Within GGA-PBEsol, Si occupying Al sites at a symmetric tilt boundary in CsCl-type RuAl (Σ = 5, boundary plane (210), tilt axis [001]) (0.84 at/nm² of solute) (remark: not checked against measurements) is found to have an energy of segregation from the same kind of site in bulk RuAl to the most stable site (negative if bound) of -0.33 eV.